When the (010) surface of Ba4MgSi2N6 (Fddd) is calculated with r2SCAN+rVV10, the surface energy is 0.94 J/m2.
We ran GGA-PBEsol on the (12$\bar{3}$1) surface of hexagonal Nb$_{3}$AsTe$_{3}$ (P6$_{3}$/m, hexagonal) and found that its surface energy is 0.93 J/m2.